Calculated properties

DD-PBE0 on HSE06 geometries gives a nearest-neighbor Ta_Hf–Lu_Hf pair in m-HfO2 (charge -1, spin 1/2, about C1 symmetry, nucleus: O with 3 Hf at 2.11 to 2.27 Å and 1 Ta at 2.20 Å, 2.2 Å from the atom with the most spin) a ¹⁷O Fermi contact term of 0.40 MHz, a ¹⁷O anisotropic hfi parameter (A∥ − a)/2 of -3.96 MHz and a Voronoi spin population of the atom of 0.040 electrons.